At the GGA-PBEsol level, GaGeSb (R-3m) shows a bulk modulus K of 55 GPa.
According to MACE-MPA-0 (machine-learned potential), ScSbO4 (P21/c, monoclinic) has a bulk modulus K of 168 GPa.
According to GGA-PBEsol, InAgTeSe (I212121, orthorhombic) has a bulk modulus K of 48 GPa.
At the GGA-PBEsol level, MoTa3Si2 (Fmm2, orthorhombic) shows a bulk modulus K of 233 GPa.
According to PET-OMAD-S+D3(BJ) (machine-learned potential), BeZn2Te2Se (Cm) has a bulk modulus K of 61 GPa.
At the PET-OMat-S (machine-learned potential) level, Cr2In4SeS7 (Cm) shows a bulk modulus K of 54 GPa.
According to PET-OMat-S (machine-learned potential), CaTi2In2Ga2 (Imm2) has a bulk modulus K of 68 GPa.
At the PET-OMat-S (machine-learned potential) level, SnGe3Si9C (Cm, monoclinic) shows a bulk modulus K of 79 GPa.
At the SevenNet-l3i5 (machine-learned potential) level, Cu2NiPd (R-3m, rhombohedral) shows a bulk modulus K of 183 GPa.
At the MACE-MPA-0 (machine-learned potential) level, InAg2NaCl6 (R3, rhombohedral) shows a bulk modulus K of 26 GPa.
At the GGA-PBEsol level, CuAg (R-3m, rhombohedral) shows a bulk modulus K of 136 GPa.
According to PET-OMAD-S (machine-learned potential), Pd2ZrSi2 (Cmc21, orthorhombic) has a bulk modulus K of 164 GPa.